ωB97X-D3(BJ) predicts that the exchange reaction WF$_6$(g) + GeH$_4$(g) → WHF$_5$(g) + GeH$_3$F(g) has an activation entropy at 298 K and 1 bar relative to the separated reactants on the singlet surface of -127.9 J/(mol K) and a zero-point energy of the singlet transition state relative to the separated reactants of 9.0 kJ/mol.
DFT (PBEsol) gives Ni randomly substituted for W in W (tungsten) (space group #229) (c = 12.0/100 per lattice site) a Fermi-level DOS per atom of 0.69 states/(eV atom).
HSE06 hybrid DFT predicts that the ($\mathrm{Y_{Hf}}$ + $\mathrm{La_{Zr}}$) complex in HfZrO$_4$ (HZO) (space group #7) (polar orthorhombic phase, Hf and Zr in alternate (001) planes, charge -1, spin 1/2, about C1 symmetry, nucleus: Hf with 7 O at 2.02 to 2.27 Å, 4.01 Å from the atom with the most spin) (remark: this charge is never the stable one; the isotropic part lacks core polarization) has a smallest-magnitude principal value of the ¹⁷⁷Hf hyperfine tensor of 7.72 MHz, an intermediate-magnitude principal value of the ¹⁷⁷Hf hyperfine tensor of 7.93 MHz and a ¹⁷⁷Hf HFC principal value A$_{ii}$ (greatest in magnitude) of 22.3 MHz.
r²SCAN ΔSCF on r²SCAN+rVV10 geometries gives a surface Si atom (bonded to 3 N; 0.1 Å below the adsorbate-free surface's top heavy atom; one of 2 alike) beside reacted WF6 (split into F4W (on N) and 2 × F (on Si)) on bare (10$\bar{1}$0) β-Si$_3$N$_4$ (θ = 0.76 nm⁻²) (remark: its lab check passed, but had no case like this; other products may be lower) an E$_B$(Si 2p3/2) (adsorbate-free surface E$_{vac}$ = 0, calibrated to one experimental line) of 108.43 eV, a Si 2p3/2 binding energy shift relative to the substrate peak of 1.04 eV, an initial-state term of ΔE$_B$(Si 2p3/2) relative to the substrate line of 1.05 eV and a core-hole screening contribution to the Si 2p3/2 BE shift relative to the substrate signal of -0.01 eV.
PBE0-D3(BJ) on r²SCAN+rVV10 geometries predicts that the reaction Ge-O + HBr → Ge-Br + H-O of one molecule with one Ge-O bond in amorphous GeO2 (at one 1.74 Å bond picked for a low product, with the attacked Ge bonded to 4 O, and the leaving O to 2 Ge at an angle of 136° to the bond) (remark: a learned potential made the glass; the attacked bond doesn't fully break) has a theoretical transition-state band gap at Γ of 3.95 eV and a theoretical Γ–Γ gap of the periodic cell in the product configuration of 4.95 eV.
HSE06 hybrid DFT gives the ($\mathrm{V_{Ge}}$ + $\mathrm{P_{Ge}}$) complex in Ge (germanium) (at the measured lattice, charge -2, spin 1/2, about Cs symmetry, nucleus: Ge with 4 Ge at 2.45 to 2.46 Å, 4.29 Å from the atom with the most spin, mean of 2 alike) (remark: probably depends on the cell's size; sensitive to the k-mesh; the isotropic part lacks core polarization) an isotropic hyperfine coupling A$_{iso}$ of the ⁷³Ge nucleus of -4.84 MHz and a uniaxial part (A∥ − A$_{iso}$)/2 of the Ge-73 hyperfine tensor of -1.22 MHz.
collision-limit rate theory on r²SCAN-D4//ωB97X-D3(BJ) predicts that the reaction of ScH$_2$Br with H$_2$ to form ScH$_3$ and HBr in the gas phase (remark: the same calculation in ωB97M-V missed its lab check on rates; no saddle was found, and the real rate may be far lower) has a log10 k$_∞$ at 100 °C (upper limit, k$_∞$ in cm³ molecule⁻¹ s⁻¹) of -41.1, a log10 k$_∞$ at 200 °C (upper limit, k$_∞$ in cm³ molecule⁻¹ s⁻¹) of -34.3, a log10 k$_∞$ at 300 °C (upper limit, k$_∞$ in cm³ molecule⁻¹ s⁻¹) of -29.8 and a log10 k$_∞$ at 400 °C (upper limit, k$_∞$ in cm³ molecule⁻¹ s⁻¹) of -26.7.
harmonic transition-state theory on RPBE//rev-vdW-DF2 gives α-H elimination from adsorbed CpRu(CO)2(C2H5) to CpRu(CO)2(CHCH3)* + H* on Ru(0001) precovered with 5.0 C$_2$H$_5$/nm² (periodic surface cell of 1.59 square nanometres) (remark: the layer rearranges into a higher form than its reference, and a lower one may exist; the search may have missed a lower arrangement of the layer; may be too fast, as any rise to the separated fragments isn't counted; the reactant is unbound in this method, so this means little) a log10 k$_{fwd}$ (s⁻¹) at 200 °C of 7.3, a log10 k$_{fwd}$ (s⁻¹) at 300 °C of 8.4 and a log10 k$_{fwd}$ (s⁻¹) at 400 °C of 9.1.
r2SCAN meta-GGA gives an O atom (neighbours In at 2.11 Å (which has 5 O), In at 2.14 Å (5 O), In at 2.33 Å (6 O), In at 2.39 Å (6 O); 2.53 Å from the defect) at an O vacancy (charge +2; the missing O was bonded to 3 In; nearest metals In at 2.3 Å, In at 2.3 Å, In at 2.6 Å, In at 3.0 Å and In at 3.5 Å) in In$_2$O$_3$ in the amorphous state (remark: not checked against measurements; a learned potential made the glass; includes a lasting rearrangement of the glass; without the cell's charged background, about 0.2 eV higher per unit of positive charge; with the core hole its sign may differ) an initial-state O 1s core-level binding energy shift relative to the O average in the defect-free film of 0.32 eV and an initial-state contribution to the O 1s binding energy shift, referenced to the same atom with no defect present of 0.55 eV.
HSE06 on r²SCAN geometries predicts that an O atom (bonded to 2 Ga and 1 Zn; 3.69 Å from the defect) at interstitial H (charge -1; as a hydroxyl; nearest metals Ga at 2.3 Å, Ga at 2.5 Å, Ga at 2.5 Å, Zn at 3.0 Å and Zn at 3.5 Å) in a-Ga-Zn-O (cation ratio Ga:Zn = 1:2) (remark: such values missed their lab check; a learned potential made the glass; metals trap two of the electrons, and in HSE06 such forms are almost never as stable as charge +1) has an electric quadrupole coupling constant C_Q of the O-17 nucleus of 6.03 MHz.
r2SCAN meta-GGA gives a Zn atom (neighbours O at 1.95, 2.03 and 2.09 Å; H at 1.53 Å; nearest metal Zn at 2.96 Å; 1.53 Å from the defect) at an O vacancy with one H 4.2 Å away (charge -1; as H on metal; the missing O was bonded to 2 In and 1 Zn; the metals nearest to the vacant site are In at 1.6 Å, In at 1.8 Å, Zn at 2.2 Å, Zn at 2.6 Å and In at 3.4 Å) in a-InGaZnO$_4$ at a low density of 5.24 g/cm³ (remark: not checked against measurements; a learned potential made the glass; metals trap two of the electrons, and in HSE06 such forms are almost never as stable as charge +1; without the cell's charged background, about 0.2 eV higher per unit of positive charge; with the core hole its sign may differ) an initial-state Zn 1s core-level binding energy shift relative to the Zn average in the defect-free film of 0.53 eV and an initial-state contribution to the Zn 1s binding energy shift, referenced to the same atom with no defect present of 0.98 eV.
HSE06 ΔSCF on r²SCAN geometries predicts that an O atom (neighbours Zn at 1.89 Å (which has 4 O), Zn at 1.96 Å (5 O), In at 1.98 Å (5 O); 2.5 Å from the defect) at an O vacancy with one H 3.7 Å away (charge -1; as H on metal; the missing O was bonded to 4 In; the metals nearest to the vacant site are Ga at 1.7 Å, In at 1.7 Å, In at 1.8 Å, In at 3.2 Å and Zn at 3.6 Å) in amorphous mixed oxide of indium, gallium and zinc in the atomic proportions 4:1:1 (remark: not checked against measurements; a learned potential made the glass; it may ionize in a larger cell; metals trap two of the electrons, and in HSE06 such forms are almost never as stable as charge +1; without the cell's charged background, about 0.2 eV higher per unit of positive charge) has a ΔBE(O 1s) relative to the O mean in the defect-free film of -0.76 eV.
B3LYP-D4/C-PCM with no outer waters gives the [TaO(C$_3$H$_2$O$_4$)(OH)$_3$]²⁻ dianion in the aqueous phase (distorted octahedral, singlet, ligand bound by 2 carboxyl O; ligand, in any protonation state: malonate) a highest harmonic frequency of 3822 cm⁻¹.
PBEsol on HSE06 geometries gives the ($\mathrm{Si_{Ga}}$ + $\mathrm{Ca_{Ga}}$) complex in β-gallium(III) oxide (space group #12) (charge +1, spin 1/2, on the Ga site with 4 O at a mean 1.84 Å and the Ga site with 6 O at a mean 2.00 Å, about C1 symmetry, nucleus: Si with 4 O at 1.62 to 1.66 Å, part of the defect, 4.82 Å from the atom with the most spin) a net spin within the atom's Voronoi cell of 0.000 electrons.
ωB97M-V//ωB97X-D3(BJ) gives gaseous NiH(dmamp) (name: (1-dimethylamino-2-methyl-2-propoxo)hydridonickel) a spin multiplicity of the ground state of 3.
r²SCAN+rVV10 on r²SCAN geometries predicts that Rh interstitial in a-HfAl$_2$O$_5$ (charge state 0, averaged over the lowest-energy site in each cell) (remark: not checked against measurements; a learned potential made the glass; the glass settled further in some cells) has a solution energy relative to bulk Rh of 2.52 eV and a solution energy relative to an isolated Rh atom of -3.27 eV.